SevenNet-l3i5 (machine-learned potential) predicts that Ca3Te2Se (Immm) has a formation energy from the elements of -1.76 eV/atom.
r²SCAN predicts that the Fe-Pt-Hg compound FePt2Hg (P4/mmm) has a formation energy from the elements of -0.20 eV/atom.
r²SCAN predicts that the Au-Cd-Cu-Zn compound AuCdCuZn (F-43m) has a formation energy from the elements of -0.07 eV/atom.
HSE predicts that A15 V3As (Pm-3n) has a formation energy from the elements of -0.63 eV/atom.
SCAN predicts that Cs2Al2P2S (C2/m) (remark: doubtful: it includes the strain energy of another functional's geometry) has a formation energy from the elements of -0.99 eV/atom.
LDA gives Sr2PtO4 (Cmmm) (remark: doubtful: it includes the strain energy of another functional's geometry) a formation energy from the elements of -2.22 eV/atom.
MACE-MPA-0+D3(BJ) (machine-learned potential) predicts that lanthanum yttrium silver telluride (La3YAg4Te8) (P1) has a formation energy from the elements of -0.95 eV/atom.
r²SCAN predicts that indium niobium vanadium oxide (In2NbVO8) (P2) has a formation energy from the elements of -2.40 eV/atom.